CaTcO3 (Pnma) was studied in r2SCAN, where its crystallographic density D$_{x}$ equals 5.33 g cm⁻³, its formation energy with respect to competing phases equals -56 meV/atom and its cohesion energy equals 5.81 eV/atom.
Within r2SCAN+rVV10, In$_{2}$(CN$_{2}$)$_{3}$ (R$\bar{3}$c, #167) is found to have a crystallographic density D$_{x}$ of 3.80 g cm⁻³, a formation energy with respect to competing phases of 1 meV/atom and a cohesion energy of 5.27 eV/atom.
Within PBE0, Zn$_{7}$CrHf$_{8}$F$_{48}$ (C2/m, #12) is found to have a crystallographic density D$_{x}$ of 4.51 g cm⁻³ and a formation energy with respect to competing phases of 1 meV/atom.
TlIn$_{3}$S$_{5}$ (C2/m, #12) was studied in r2SCAN+rVV10, where its crystallographic density D$_{x}$ equals 5.52 g cm⁻³, its formation energy with respect to competing phases equals -7 meV/atom and its cohesion energy equals 3.59 eV/atom.
Gd$_{3}$Bi$_{2}$O$_{8}$ (Cm, #8) was studied in r2SCAN, where its crystallographic density D$_{x}$ equals 8.34 g cm⁻³, its formation energy with respect to competing phases equals 98 meV/atom and its cohesion energy equals 5.62 eV/atom.
CeCuGeH (P$\bar{3}$m1, #164) was studied in HSE06, where its crystallographic density D$_{x}$ equals 7.08 g cm⁻³ and its formation energy with respect to competing phases equals 52 meV/atom.
Within r2SCAN, Ga3AlSb4 (P-43m) is found to have a crystallographic density D$_{x}$ of 5.17 g cm⁻³, a formation energy with respect to competing phases of 2 meV/atom and a cohesion energy of 3.03 eV/atom.
Within r2SCAN, In$_{17}$GaAl$_{6}$O$_{36}$ (P1, #1) is found to have a crystallographic density D$_{x}$ of 6.52 g cm⁻³, a formation energy with respect to competing phases of 33 meV/atom and a cohesion energy of 4.97 eV/atom.
Within r2SCAN, Ti3PtC (Cmcm) is found to have a crystallographic density D$_{x}$ of 8.25 g cm⁻³, a formation energy with respect to competing phases of 34 meV/atom, a cohesion energy of 6.37 eV/atom and an electronic density of states at the Fermi level N(E$_{F}$) of 0.49 per eV per atom.
Sc2MgO (R-3m) was studied in r2SCAN, where its crystallographic density D$_{x}$ equals 3.13 g cm⁻³, its formation energy with respect to competing phases equals 60 meV/atom, its cohesion energy equals 4.73 eV/atom and its electronic density of states at the Fermi level N(E$_{F}$) equals 0.63 per eV per atom.
Within PBEsol, Hf$_{36}$SnSi$_{17}$C$_{18}$ (P$\bar{6}$m2, #187) is found to have a crystallographic density D$_{x}$ of 10.95 g cm⁻³, a formation energy with respect to competing phases of 94 meV/atom and an electronic density of states at the Fermi level N(E$_{F}$) of 0.36 per eV per atom.
Within r2SCAN, Ru3Ge (P4/mmm) is found to have a crystallographic density D$_{x}$ of 11.49 g cm⁻³, a formation energy with respect to competing phases of 174 meV/atom, a cohesion energy of 5.64 eV/atom and an electronic density of states at the Fermi level N(E$_{F}$) of 0.64 per eV per atom.